Calculated properties

Sb$_{2}$O$_{5}$ (No. 15) by revPBE+D3 → calculated E$_{g}$ 0.71 eV; vs experimental value: Sb2O5 (phase not stated): band gap = 3.0 eV (anodic passive film on the metal)
beta-FeSe (P4/nmm) by PBE0 → calculated E$_{g}$ 2.37 eV